Calculated properties

FeB-type MnB [Pnma], +1% uniaxial strain along [100]
functional: DFT (PBE)
longest center-to-vertex distance in the Mn coordination polyhedron: 2.223 Å
⟨ε_⊥⟩: -0.254 %

VMo4 [Fmmm], -1.5% strain applied along the [100] axis
functional: DFT (PBE)
near-Fermi-level density of states (DOS, window half-width ≈ 0.2 eV): 0.567 states/eV per atom
energy difference ΔE with respect to the unstrained lattice: 4.393 meV per atom
uniaxial stress (tension positive): -5.881 GPa

CsKTeCl6 [F-43m], -1% uniaxial strain along [110]
functional: DFT (PBE)
remark: doubtful
harmonic mean of the directional hole effective masses: 2.319 m₀

Nb2S3Se [P3m1]
functional: PBE+D3(BJ)
mass per unit volume: 5.164 g cm⁻³
average nearest-neighbor distance: 2.485 Å
a: 3.332 Å
cell parameter along the c axis: 12.07 Å
mean bond length between the Nb site and its 6 nearest neighbours: 2.497 Å

ZrTaC2 [R-3m]
functional: PET-OMat-S (machine-learned potential)
energy relative to the P-3m1 ordering: -46.18 meV per atom

CaFeNbO5 [Cc]
functional: r2SCAN meta-GGA
net spin moment: 0.0 μB per atom

α-quartz silica, +2.25% strain applied along the [0001] axis
functional: r2SCAN meta-GGA
calculated band gap E_g: 6.3 eV
measured: unstrained SiO2 (quartz, P3121): band gap 9.0 eV (approximate)

CoPtPd2Si4 [Pm]
functional: DFT (PBE)
heat of formation: -0.6 eV per atom

ZrP2S6 [Fdd2]
functional: DFT-LDA
calculated smallest valence-to-conduction band gap at the same k-point: 1.998 eV

Ba3Ti2PbO9 [Amm2], at 8 GPa
functional: DFT (PBE)
a: 4.077 Å
unit-cell parameter b: 17.18 Å
cell parameter along the c axis: 5.722 Å
mass per unit volume: 7.118 g cm⁻³
average nearest-neighbor distance: 2.135 Å
smallest first-neighbour distance of lead: 2.038 Å

LiMgNdHg [F-43m]
functional: DFT (PBEsol)
remark: not the ground state
heat of formation: -0.2 eV per atom

CdZn2Te3 [I-4m2]
functional: PET-MAD-S 1.6 (machine-learned potential)
lowest ω_opt(Γ) (< 0 if imaginary): 43.23 1/cm